| crystal | symmetry | case | functional | remark | result |
|---|---|---|---|---|---|
| (101)-oriented alpha-cristobalite SiO<sub>2</sub> with 4.9 Q3 Si-OH surface sites per nm² | - | band of the Si-O stretch of OH bonded to Si (mixed with the motion of the slab's own bonds; one mode per cell) at the reacting site after the step O-HfCl3* + N2H4 → O-HfCl2(NHNH2)* + HCl (earlier: HfCl4 binds at O-H and loses Cl as HCl), 1.6 nm² cell | rev-vdW-DF2 | such values missed their lab check in r2SCAN+rVV10; the product may have lower forms | harmonic frequency 927 1/cm |
| 4H-SiC | - | complex formed by a substitutional B impurity at the C site and a substitutional O impurity at the C site, 4H polytype, charge +1, Cs symmetry, local vibrational mode: the only one, mainly a stretch of Si-B | RPBE at r2SCAN's lattice | may lie within the host's longitudinal optical band | harmonic vibrational frequency 967 1/cm |
| β-Si<sub>3</sub>N<sub>4</sub>(0001) surface terminated with 6.0 NH<sub>2</sub> and 6.0 NH per nm² | - | band of the Mo-N stretch of N bonded to Mo and Si (mixed with the Si-N stretch of N bonded to Mo and Si; one mode per cell) at the reacting site after the step N-MoCl4* + NH3 → N-MoCl3(NH2)* + HCl (earlier: MoCl5 binds at N-H and loses Cl as HCl; one surface proton had also moved), 1.5 nm² cell | GGA-PBEsol | such values missed their lab check in r2SCAN+rVV10; the product may have lower forms | harmonic frequency 1048 1/cm |
| H–Si(100)(2×1) with one Si–H bond per dimer atom | - | band of the symmetric C-H stretch of CH3 bonded to Al (2 modes per cell) at the reacting site after the step Si-H* + AlMe3 → Si-AlMe2* + CH4, 1.2 nm² cell | rev-vdW-DF2 | the product may have lower forms | harmonic band position averaged over modes with intensities as weights 2916 1/cm |
| monoclinic HfO<sub>2</sub> | #14 | complex formed by a substitutional Si impurity at the Hf site and interstitial N, charge -1, at a 4-fold site of O, C1 symmetry, local vibrational mode: the 4th highest of 4, shared by the defect's Si and N | r2SCAN meta-GGA | its lab check passed, but had no case like this; may lie within the host's longitudinal optical band | harmonic vibrational frequency 846 1/cm; harmonic frequency with the defect's ²⁸Si replaced by ³⁰Si 840 1/cm; harmonic LVM frequency (defect nitrogen as ¹⁵N instead of ¹⁴N) 834 1/cm |
| AlN(10-10), with one NH2 on each top Al and one H on each top N | - | band of the symmetric N-H stretch of weakly hydrogen-bonded NH2 bonded to Al and Hf (one mode per cell) at the reacting site after the step N-H* + Hf(NMe2)4 → N-Hf(NMe2)3* + HNMe2, 0.9 nm² cell | GGA-PBEsol | the product may have lower forms | harmonic frequency 3241 1/cm |
| gaseous CClI⁺ | - | doublet, cation of: chloroiodomethylene | ωB97X-D3(BJ) | - | harmonic normal-mode frequency no. 1 of 3 counted from the lowest 240 1/cm; harmonic normal-mode frequency no. 2 of 3 counted from the lowest 557 1/cm; harmonic normal-mode frequency no. 3 of 3 counted from the lowest 1162 1/cm |
| gaseous POI2⁻ | - | singlet, anion of: diiodooxophosphorus | ωB97X-D3(BJ) | - | harmonic normal-mode frequency no. 1 of 6 counted from the lowest 66 1/cm; harmonic normal-mode frequency no. 2 of 6 counted from the lowest 158 1/cm; harmonic normal-mode frequency no. 3 of 6 counted from the lowest 197 1/cm; harmonic normal-mode frequency no. 4 of 6 counted from the lowest 311 1/cm; harmonic normal-mode frequency no. 5 of 6 counted from the lowest 342 1/cm; harmonic normal-mode frequency no. 6 of 6 counted from the lowest 1245 1/cm |